First-principles data

Formula  Space group  Case  Functional  Remark  Surface energy σ [J m-2]  measured
L10 AuCu  P4/mmm  (110) face, 12.3 Å thin film  GGA-PBE  -  1.09  -
HgZnSeTe  P3m1  (11-20) surface, 4.3 Å film  rSCAN  doubtful: it includes the strain energy of another functional's geometry  0.17  -
thortveitite-type Cd$_{2}$As$_{2}$O$_{7}$  C2/m  (110) face, 11.1 Å thin film  GGA-PBE  -  0.35  -
ordered Ga$_{0.2}$Al$_{0.8}$As  R3m  (11$\bar{2}$0) face, 8.1 Å thin film  PBE+D3(BJ)  doubtful: it includes the strain energy of another functional's geometry  0.91  -
wurtzite ZnS  P6$_{3}$mc  (10$\bar{1}$0) face, 6.6 Å thin film  PET-OMAD-S (machine-learned potential)  -  0.45  -
scheelite-type CaSeO$_{4}$  -  (001) face, 11.6 Å thin film  GGA-PBE  -  0.35  -
FeCoB$_{2}$  Pmn2$_{1}$  (100) face, 9.0 Å thin film  GGA-PBE  -  2.99  -
alpha-Fe  -  (001) face, 8.4 Å thin film  PET-OMat-S (machine-learned potential)  -  2.67  Fe (Im-3m): mean surface energy = 2.1 J/m² (generally measured just below the melting point)